DFT results

Q: What does HSE06@PBE give for Al1 In1 N2 (space group P3m1, No. 156) (uniaxial strain ε = +3% along [0001])?
A: The computed minimum direct band gap is 1.626 eV.
Experiment gives Al0.5In0.5N (alloy, wurtzite, P63mc) an optical gap of 2.56 eV (film, sputtered on sapphire, degenerate n-type 10^20-10^21 cm-3, Burstein-Moss shifted).